At the r²SCAN level, ZrN [Fm-3m] (under negative hydrostatic pressure) (remark: past the first instability in r2SCAN) shows a smallest elastic wave modulus under an average linear strain of 8% of 38.5 GPa and a smallest elastic wave modulus under an average linear strain of 12% of -3.6 GPa.